Simulation summary

| Crystal | Space group | System | Functional | Remark | Result |
|---|---|---|---|---|---|
| rocksalt lutetium bismuthide | Fm-3m | - | r2SCAN + spin-orbit coupling | The undoped crystal's own electrons and holes change the coefficient by 10 μV/K or more up to 10²¹ per cm³ at 300 K, up to 10²¹ at 600 K and up to 10²¹ at 900 K, and the second set's often at heavier doping and lower temperature too. Those values, of which some even have their sign reversed, hang on the overlap, and on giving electrons and holes the same relaxation time. r2SCAN can close a real gap. HSE06 gives these bands no gap | Seebeck coefficient S (undoped, DOS scattering, 300 K) 1 μV/K; Seebeck coefficient S (undoped, DOS scattering, 600 K) 2 μV/K; Seebeck coefficient S (undoped, DOS scattering, 900 K) 2 μV/K |
| rhombohedral MgIn4SnSe8 | R3m | calculated at 300 K | r2SCAN+rVV10 | metallic, and in good metals electrons carry most of the heat; the lattice part leaves out scattering by electrons, so may be too high | lattice contribution to the thermal conductivity parallel to a 1.3 W/mK; lattice thermal conductivity along [010] 1.3 W/mK; lattice thermal conductivity κl in the c direction 1.3 W/mK |
| olivine-type calcium orthogermanate | - | - | r2SCAN | - | εs 7.8 |
| orthorhombic Ba2NbO3N | Cmcm | - | HSE06 | - | high-frequency dielectric constant 5.38; refractive index 2.32; Δn 0.463; sub-gap reflectivity R 0.158; electronic polarizability 16.2 Å³ per formula unit |
| SrAgAlF6 | P-31c | - | HSE06 | - | high-frequency dielectric constant 2.09; refractive index 1.45; Δn 0.033; sub-gap reflectivity R 0.033; electronic polarizability 8.38 Å³ per formula unit |
| monoclinic RhSnS | P21/c | calculated at 300 K | r2SCAN | - | ω at 50% κph accumulation 55 cm⁻¹; ω at 90% κph accumulation 107 cm⁻¹ |
| Ru2SbAs3 | Pm | - | r2SCAN | - | largest ωLO among the polar modes 318 cm⁻¹ |
| MnSbO4 | Cmmm | at 600 K | r2SCAN+U | - | median group velocity of heat-carrying phonons along the direction of highest thermal conductivity 4.3 km/s; median lifetime of heat-carrying phonons along the direction of highest thermal conductivity 3.6 ps |